Computed values

| formula | symmetry | system | theory | result |
|---|---|---|---|---|
| platinum nickel silicide PtNi2Si3 | R3m, no. 160 | - | SevenNet-l3i5 (machine-learned potential) | volume 13.9 Å³/atom |
| Mg-Ru-Ga compound Mg2RuGa | P6_3/mmc, no. 194 | Co at the Ru position, substitution level 1/8 | r²SCAN | substitution energy 0.78 eV |